Relaxed structures from a DFT study of Te on As's site at the perfect screw dislocation in GaAs (F-43m)

They can include metastable forms and reference structures, such as a clean host or a free molecule. Learned potentials proposed many of the starting structures, and made any amorphous part.

The defect in the dipole's cell (As287Ga288Te, charge -1), relaxed in r2SCAN:
576
Lattice="21.2493 -19.6576 2.0034 20.655 19.6576 -2.0062 0 0 16.0337" pbc="T T T"
Ga 30.107 10.23 -0.966
As 13.845 9.345 -0.757
As 27.777 9.461 -0.754
Ga 13.841 6.892 -0.684
As 25.471 6.174 -0.564
Ga 16.159 10.178 -0.599
Ga 23.128 10.259 -0.569
As 16.158 12.632 -0.562
Ga 25.431 13.562 -0.592
As 18.513 6.12 -0.51
Ga 20.824 6.962 -0.492
As 20.814 9.417 -0.532
As 23.118 12.717 -0.506
Ga 18.465 13.475 -0.47
Ga 18.541 3.668 -0.368
As 18.442 15.929 -0.322
Ga 20.739 16.786 -0.29
Ga 40.724 0.4 0.032
As 20.661 19.234 -0.022
Ga 33.771 0.296 0.127
Ga 5.789 0.486 0.114
As 25.702 -3.656 0.371
Ga 14.12 -2.957 0.378
Ga 28.014 -2.796 0.439
As 5.688 2.925 0.385
Ga 35.979 3.619 0.463
Ga 30.039 0.471 0.574
Ga 8.003 3.7 0.617
As 11.852 -3.883 0.693
As 33.689 2.755 0.68
As 8.01 6.165 0.728
As 30.415 -6.925 0.821
Ga 11.81 -6.299 0.775
Ga 31.287 6.949 0.914
As 10.34 9.403 0.97
As 31.291 9.411 0.989
As 9.459 -6.971 1.123
Ga 10.331 6.944 1.055
Ga 32.73 -6.133 1.2
As 28.938 6.257 1.225
Ga 12.674 10.169 1.205
As 32.718 -3.663 1.268
As 12.727 2.782 1.325
Ga 28.962 3.83 1.296
Ga 26.615 10.287 1.288
As 15.022 6.082 1.363
Ga 24.305 6.996 1.443
As 17.33 9.373 1.421
As 24.298 9.454 1.419
As 26.616 12.748 1.363
Ga 14.994 13.438 1.437
Ga 7.041 -2.766 1.529
Ga 15.033 3.627 1.512
As 21.991 6.154 1.52
Ga 17.336 6.918 1.471
Ga 19.642 10.213 1.474
As 19.633 12.668 1.525
Ga 21.94 13.514 1.524
As 4.741 -3.636 1.586
Ga 35.041 -2.932 1.609
As 26.667 2.905 1.584
As 10.71 -0.568 1.658
As 19.708 2.848 1.672
Ga 22.011 3.697 1.656
As 21.905 15.966 1.682
Ga 12.944 0.368 1.913
Ga 26.603 0.431 1.881
As 17.494 -0.456 2.013
As 35.003 -0.495 2.05
As 24.33 -0.396 1.974
Ga 2.282 0.44 2.009
Ga 19.785 0.401 1.952
As 6.959 -0.331 2.096
Ga 37.282 0.378 2.063
As 20.006 -16.807 2.302
Ga 22.307 -15.952 2.312
As 22.196 -3.692 2.277
Ga 17.568 -2.906 2.266
Ga 24.498 -2.835 2.307
As 22.285 -13.498 2.446
As 19.923 -6.988 2.438
Ga 22.234 -6.144 2.437
As 15.268 -3.754 2.4
As 37.186 2.821 2.409
Ga 4.533 3.732 2.407
Ga 17.628 -12.74 2.5
Ga 24.596 -12.658 2.515
As 17.622 -10.282 2.547
As 24.596 -10.2 2.542
Ga 19.935 -9.443 2.491
Ga 15.278 -6.207 2.538
As 15.317 -13.575 2.607
As 26.915 -6.897 2.593
As 29.269 -3.607 2.585
Ga 10.611 -2.913 2.613
Ga 26.91 -9.352 2.671
As 9.175 3.013 2.718
Ga 12.964 -9.479 2.765
As 12.968 -7.028 2.776
Ga 29.247 -6.077 2.765
Ga 32.482 3.659 2.774
As 32.474 6.121 2.858
Ga 30.112 10.251 3.044
Ga 9.076 0.609 3.067
Ga 29.947 0.667 3.058
As 11.526 6.104 3.128
As 33.933 -7.043 3.192
Ga 8.289 -6.098 3.191
Ga 11.524 3.639 3.224
Ga 31.577 -2.888 3.315
As 30.12 3.074 3.297
Ga 13.849 6.901 3.327
Ga 27.771 7.035 3.267
As 13.847 9.354 3.251
As 27.777 9.486 3.269
As 8.315 -3.627 3.364
As 25.463 6.192 3.444
Ga 16.162 10.178 3.411
Ga 23.124 10.252 3.441
As 16.162 12.631 3.45
Ga 25.427 13.553 3.41
As 18.506 6.109 3.499
Ga 20.818 6.954 3.516
As 20.811 9.41 3.477
As 23.116 12.708 3.502
Ga 18.469 13.475 3.54
As 36.24 -3.77 3.583
As 16.216 2.808 3.579
Ga 18.529 3.654 3.643
Ga 25.48 3.734 3.559
Ga 38.534 -2.911 3.708
Ga 3.547 -2.831 3.651
As 23.174 2.891 3.68
As 18.445 15.929 3.691
Ga 20.741 16.787 3.724
As 27.844 -0.33 3.91
Ga 23.202 0.441 3.943
As 38.496 -0.461 3.995
As 3.39 -0.392 3.994
As 20.933 -0.427 3.981
Ga 16.259 0.37 3.958
Ga 40.774 0.401 4.029
As 20.663 19.236 4.013
As 13.932 -0.483 4.065
Ga 5.655 0.441 4.076
Ga 33.903 0.366 4.116
Ga 21.029 -2.875 4.249
As 23.48 -16.769 4.292
Ga 18.834 -15.995 4.343
As 18.731 -3.729 4.286
As 31.649 -0.551 4.331
Ga 18.759 -6.182 4.436
As 25.687 -3.638 4.376
Ga 14.077 -2.927 4.386
Ga 27.99 -2.765 4.427
As 5.71 2.908 4.395
As 18.806 -13.539 4.482
As 25.763 -13.472 4.526
Ga 21.116 -12.696 4.461
As 21.107 -10.239 4.498
Ga 23.421 -9.398 4.53
As 16.452 -7.021 4.529
As 23.411 -6.942 4.467
Ga 35.99 3.632 4.475
Ga 16.457 -9.475 4.568
Ga 25.726 -6.096 4.552
Ga 14.145 -12.757 4.655
Ga 28.076 -12.651 4.694
As 14.146 -10.305 4.72
As 28.079 -10.2 4.697
As 11.744 -3.661 4.679
As 33.685 2.79 4.668
Ga 7.997 3.833 4.677
As 30.417 -6.968 4.831
Ga 11.759 -6.146 4.776
As 7.988 6.253 4.751
Ga 30.408 -9.422 4.922
Ga 31.277 6.953 4.921
As 10.343 9.404 4.98
As 31.287 9.413 4.995
As 9.451 -6.942 5.14
Ga 10.335 6.951 5.061
Ga 32.77 -6.293 5.179
As 32.811 -3.874 5.234
As 28.938 6.226 5.242
Ga 12.679 10.153 5.229
Ga 28.925 3.779 5.338
Ga 26.601 10.3 5.301
As 12.72 2.734 5.365
As 15.015 6.068 5.377
As 17.33 9.367 5.431
As 24.292 9.452 5.432
As 26.599 12.75 5.379
Ga 14.995 13.435 5.449
Ga 7.061 -2.807 5.505
Ga 15.03 3.605 5.534
As 21.985 6.156 5.531
Ga 17.332 6.909 5.482
Ga 24.296 6.995 5.457
Ga 19.643 10.211 5.484
As 19.637 12.668 5.536
Ga 21.947 13.516 5.533
As 4.747 -3.652 5.588
Ga 35.081 -2.962 5.595
As 26.626 2.933 5.58
Ga 9.04 0.557 5.672
As 19.706 2.849 5.681
Ga 22.01 3.702 5.665
As 21.918 15.972 5.69
Ga 26.64 0.482 5.838
Ga 19.765 0.399 5.936
As 17.487 -0.463 5.964
As 35.13 -0.516 5.992
As 6.833 -0.387 6.028
As 24.36 -0.382 5.969
Ga 37.375 0.369 6.043
Ga 12.849 0.329 6.13
Ga 2.293 0.439 6.06
As 20.015 -16.809 6.31
Ga 22.313 -15.959 6.318
As 22.196 -3.687 6.291
Ga 17.558 -2.911 6.264
Ga 24.495 -2.824 6.32
Ga 22.234 -6.141 6.448
As 15.26 -3.761 6.382
As 37.196 2.806 6.409
Ga 4.532 3.73 6.391
As 22.289 -13.504 6.454
Ga 17.63 -12.735 6.511
Ga 24.599 -12.663 6.526
As 24.589 -10.21 6.549
Ga 19.935 -9.44 6.503
As 19.923 -6.985 6.452
Ga 15.276 -6.214 6.535
As 15.317 -13.566 6.623
As 17.623 -10.278 6.56
As 26.899 -6.932 6.595
As 29.218 -3.668 6.554
Ga 12.96 -9.478 6.74
Ga 26.908 -9.388 6.673
As 12.959 -7.024 6.724
As 9.17 2.871 6.652
Ga 29.224 -6.124 6.763
Ga 10.61 -3.013 6.827
Ga 32.434 3.64 6.784
As 31.634 -0.589 6.907
As 32.456 6.108 6.862
Ga 31.555 -3.026 7.109
As 10.695 -0.588 7.083
As 11.509 6.102 7.134
Ga 30.106 10.241 7.055
As 33.94 -7.066 7.223
Ga 8.269 -6.104 7.214
Ga 11.48 3.641 7.202
As 30.094 2.94 7.283
Ga 13.842 6.889 7.338
Ga 27.759 7.051 7.26
As 13.844 9.341 7.269
As 27.77 9.491 7.271
As 8.272 -3.647 7.406
Ga 16.159 10.173 7.42
Ga 25.432 13.561 7.431
As 18.514 6.12 7.513
As 25.46 6.19 7.455
Ga 20.825 6.961 7.531
As 20.815 9.417 7.491
Ga 23.128 10.26 7.454
As 16.159 12.627 7.46
As 23.118 12.717 7.517
Ga 18.466 13.472 7.548
As 36.237 -3.77 7.601
As 16.242 2.814 7.599
Ga 25.479 3.733 7.595
Ga 38.531 -2.916 7.72
Ga 3.564 -2.825 7.656
As 23.171 2.891 7.691
Ga 18.542 3.668 7.656
As 18.444 15.925 7.701
Ga 20.74 16.783 7.73
As 27.696 -0.418 7.884
Ga 33.787 0.316 7.912
Ga 23.19 0.439 7.935
As 38.471 -0.469 8.027
As 3.492 -0.382 8.016
As 20.904 -0.423 7.985
Ga 16.426 0.378 7.968
As 20.659 19.231 8.004
As 14.185 -0.504 8.055
Ga 40.744 0.398 8.05
Ga 5.793 0.485 8.134
Ga 29.871 0.615 8.097
As 23.478 -16.768 8.307
As 18.718 -3.724 8.294
Ga 21.019 -2.871 8.259
Ga 18.838 -15.995 8.35
Ga 18.75 -6.179 8.446
As 25.676 -3.667 8.38
Ga 14.122 -2.954 8.398
Ga 27.988 -2.831 8.44
As 5.689 2.924 8.405
As 18.808 -13.541 8.489
As 25.764 -13.474 8.539
Ga 21.116 -12.7 8.467
As 21.105 -10.246 8.505
Ga 23.418 -9.407 8.539
As 16.438 -7.017 8.539
As 23.403 -6.954 8.476
Ga 35.97 3.598 8.466
Ga 16.445 -9.474 8.578
Ga 25.717 -6.119 8.558
As 33.656 2.732 8.637
Ga 8.004 3.699 8.636
Ga 14.128 -12.749 8.664
Ga 28.071 -12.635 8.738
As 14.124 -10.284 8.728
As 28.075 -10.189 8.723
As 11.853 -3.88 8.712
As 8.01 6.164 8.747
As 30.408 -6.967 8.835
Ga 11.812 -6.295 8.794
Ga 30.411 -9.423 8.934
Ga 31.288 6.954 8.935
As 10.337 9.403 8.994
As 31.292 9.414 9.007
As 9.46 -6.962 9.143
Ga 10.331 6.943 9.075
Ga 32.742 -6.226 9.163
As 32.769 -3.777 9.16
As 28.935 6.274 9.231
Ga 12.668 10.181 9.227
As 12.727 2.785 9.345
Ga 28.954 3.854 9.308
Ga 26.616 10.288 9.322
As 15.02 6.089 9.388
As 17.327 9.376 9.443
As 24.298 9.455 9.443
As 26.617 12.748 9.39
Ga 14.98 13.448 9.447
Ga 7.042 -2.766 9.55
Ga 15.032 3.632 9.535
As 21.993 6.154 9.544
Ga 17.335 6.921 9.492
Ga 24.305 6.998 9.471
Ga 19.64 10.215 9.494
As 19.628 12.67 9.548
Ga 21.937 13.514 9.544
As 4.742 -3.638 9.609
Ga 35.055 -2.935 9.596
As 26.666 2.904 9.578
As 10.711 -0.567 9.677
As 19.713 2.849 9.697
Ga 22.017 3.698 9.684
As 21.901 15.966 9.705
As 34.925 -0.491 9.949
Ga 12.945 0.37 9.933
Ga 26.579 0.427 9.873
As 17.498 -0.455 10.04
As 24.313 -0.4 9.978
Ga 2.28 0.438 10.031
Ga 19.79 0.401 9.989
Ga 37.238 0.359 10.028
As 6.96 -0.331 10.117
As 20.008 -16.81 10.322
Ga 22.309 -15.955 10.331
As 22.195 -3.694 10.295
Ga 17.57 -2.906 10.289
Ga 24.499 -2.838 10.331
As 15.269 -3.753 10.419
As 37.162 2.803 10.42
Ga 4.533 3.732 10.427
As 22.281 -13.502 10.465
Ga 17.62 -12.75 10.516
Ga 24.592 -12.666 10.534
Ga 19.931 -9.448 10.509
As 19.921 -6.992 10.456
Ga 22.231 -6.146 10.456
As 15.304 -13.591 10.618
As 17.617 -10.29 10.564
As 24.587 -10.211 10.56
As 26.895 -6.925 10.607
Ga 15.279 -6.207 10.558
As 29.229 -3.678 10.566
Ga 10.612 -2.912 10.632
Ga 29.927 0.69 10.567
Ga 26.899 -9.373 10.687
As 9.176 3.015 10.738
Ga 12.966 -9.478 10.784
As 12.969 -7.028 10.794
Ga 29.223 -6.129 10.776
Ga 32.475 3.627 10.775
As 32.475 6.097 10.866
Ga 31.583 -3.099 11.134
Ga 9.077 0.61 11.086
As 11.524 6.111 11.149
Ga 30.114 10.242 11.067
As 33.915 -7.027 11.218
Ga 8.29 -6.098 11.213
Ga 11.524 3.644 11.244
As 30.129 3.013 11.255
Ga 13.843 6.919 11.349
Ga 27.788 7.003 11.304
As 13.835 9.378 11.279
As 27.785 9.462 11.295
As 8.316 -3.627 11.384
Ga 16.155 10.192 11.428
Ga 25.426 13.553 11.432
As 18.506 6.11 11.519
As 25.473 6.181 11.464
Ga 20.818 6.955 11.537
As 20.81 9.411 11.497
Ga 23.123 10.252 11.462
As 16.145 12.646 11.467
As 23.115 12.709 11.521
As 36.218 -3.758 11.597
As 16.218 2.808 11.598
Ga 25.505 3.722 11.578
Ga 18.455 13.485 11.557
Ga 38.516 -2.906 11.72
Ga 3.544 -2.832 11.672
As 23.195 2.884 11.703
Ga 18.531 3.655 11.664
As 18.425 15.939 11.711
Ga 20.724 16.791 11.742
As 27.92 -0.312 11.824
Te 31.54 -0.67 12.01
As 38.441 -0.458 11.994
As 3.388 -0.393 12.015
As 20.966 -0.425 12.011
Ga 16.26 0.369 11.981
Ga 23.25 0.434 11.985
Ga 40.733 0.398 12.037
As 20.638 19.239 12.022
As 13.932 -0.484 12.084
Ga 5.653 0.442 12.096
Ga 33.941 0.361 12.105
As 23.48 -16.771 12.312
As 18.739 -3.729 12.305
Ga 21.039 -2.874 12.273
Ga 18.816 -16.005 12.357
As 25.719 -3.626 12.385
Ga 14.077 -2.928 12.405
Ga 28.038 -2.744 12.434
As 5.71 2.91 12.413
As 18.797 -13.546 12.499
As 25.763 -13.472 12.544
Ga 21.11 -12.699 12.478
As 21.105 -10.241 12.515
Ga 23.421 -9.396 12.548
As 16.453 -7.025 12.546
As 23.416 -6.938 12.484
Ga 18.761 -6.183 12.455
Ga 35.966 3.615 12.495
Ga 16.455 -9.48 12.586
Ga 25.734 -6.086 12.57
Ga 14.141 -12.768 12.671
Ga 28.076 -12.649 12.713
As 14.145 -10.314 12.736
As 28.079 -10.197 12.715
As 11.744 -3.664 12.698
As 33.659 2.768 12.687
Ga 7.998 3.837 12.696
Ga 11.759 -6.15 12.795
As 7.989 6.259 12.77
Ga 30.405 -9.408 12.944
As 30.414 -6.955 12.853
Ga 31.288 6.922 12.945
As 10.341 9.421 13.001
As 31.289 9.389 13.012
Ga 10.335 6.964 13.081
As 9.452 -6.949 13.16
Ga 32.759 -6.237 13.213
As 32.752 -3.817 13.258
As 28.969 6.138 13.26
Ga 12.667 10.198 13.258
Ga 26.606 10.288 13.32
As 12.719 2.734 13.381
Ga 28.985 3.658 13.407
As 15.014 6.071 13.39
As 17.326 9.373 13.444
As 24.295 9.445 13.448
As 26.601 12.741 13.396
Ga 7.06 -2.808 13.523
Ga 15.028 3.607 13.548
As 21.99 6.153 13.547
Ga 17.329 6.915 13.497
Ga 24.304 6.985 13.476
Ga 19.64 10.216 13.499
As 19.632 12.673 13.548
Ga 14.981 13.456 13.471
Ga 21.942 13.52 13.547
As 4.747 -3.652 13.607
Ga 35.041 -2.938 13.604
As 26.654 2.915 13.603
Ga 9.04 0.558 13.69
As 19.714 2.847 13.697
Ga 22.021 3.698 13.682
As 21.913 15.976 13.703
Ga 26.796 0.475 13.859
As 17.497 -0.465 13.981
As 6.833 -0.387 14.045
As 24.47 -0.378 13.996
Ga 19.78 0.397 13.956
As 35.052 -0.51 14.069
Ga 12.846 0.328 14.146
Ga 37.309 0.348 14.06
Ga 2.275 0.441 14.072
As 20 -16.81 14.325
Ga 22.303 -15.96 14.333
As 22.219 -3.681 14.308
Ga 17.561 -2.912 14.28
Ga 24.528 -2.823 14.337
As 15.262 -3.764 14.399
As 37.178 2.797 14.43
Ga 4.529 3.734 14.406
As 22.287 -13.503 14.47
Ga 17.622 -12.742 14.529
Ga 24.598 -12.657 14.542
Ga 19.935 -9.44 14.521
As 19.929 -6.983 14.469
Ga 22.242 -6.137 14.466
As 15.309 -13.579 14.641
As 17.622 -10.283 14.578
As 24.595 -10.201 14.566
As 26.918 -6.907 14.612
Ga 15.276 -6.218 14.551
As 29.268 -3.595 14.583
Ga 26.915 -9.367 14.689
As 12.959 -7.032 14.741
As 9.17 2.872 14.669
Ga 12.959 -9.488 14.758
Ga 29.24 -6.057 14.777
Ga 10.608 -3.015 14.844
Ga 32.409 3.59 14.864
As 32.46 6.074 14.888
As 10.692 -0.59 15.099
As 11.509 6.104 15.148
Ga 8.268 -6.108 15.23
Ga 31.595 -2.823 15.195
As 31.721 -0.415 15.214
Ga 11.48 3.642 15.217
As 33.913 -7.008 15.273
Ga 27.781 7.01 15.267
As 8.272 -3.65 15.422
As 30.114 2.796 15.401
As 36.205 -3.752 15.621
As 16.242 2.811 15.609
Ga 25.494 3.716 15.618
Ga 38.504 -2.906 15.744
Ga 3.559 -2.821 15.67
As 23.182 2.884 15.706
Ga 23.238 0.432 15.942
As 38.445 -0.458 16.049
As 3.486 -0.379 16.025
As 20.936 -0.421 15.996
As 27.827 -0.378 15.995
Ga 16.423 0.376 15.977
As 14.183 -0.507 16.068
As 23.473 -16.765 16.321
As 18.725 -3.722 16.308
Ga 21.029 -2.869 16.27
Ga 18.819 -16 16.367
As 18.805 -13.544 16.506
Ga 21.114 -12.7 16.483
As 21.108 -10.244 16.522
As 23.414 -6.948 16.493
Ga 18.752 -6.178 16.461
As 25.766 -13.468 16.554
Ga 16.444 -9.477 16.595
Ga 23.421 -9.401 16.556
As 16.44 -7.018 16.555
Ga 25.729 -6.105 16.575
Ga 14.123 -12.76 16.686
As 14.123 -10.292 16.745
As 28.081 -10.172 16.739
Ga 28.073 -12.622 16.755
Ga 30.413 -9.39 16.953
